DFT results

At the LAK on r²SCAN geometries level, an O atom (bonded to 2 In, 1 Ga and 1 Zn; 1.67 Å from the defect) at interstitial H (charge +1; as a hydroxyl; nearest metals Ga at 2.5 Å, Ga at 2.6 Å, Ga at 2.7 Å, In at 2.8 Å and Zn at 2.8 Å) in amorphous InGaZnO4 (cooled at 270 K/ps) (remark: such values missed their lab check; a learned potential made the glass) shows a ¹⁷O QCC (C_Q) of -3.85 MHz.